compound	case	theory	remark	weakening of adsorption relative to the clean surface (positive if weaker) [eV]
(CH3)3CNH2 on Ru(0001) + 1.9 chd/nm² precoverage	1.59 nm² cell, chd: 1,3-cyclohexadiene	rev-vdW-DF2	this method missed its lab check on clean surfaces; the clean surface's cell may differ in width	0.32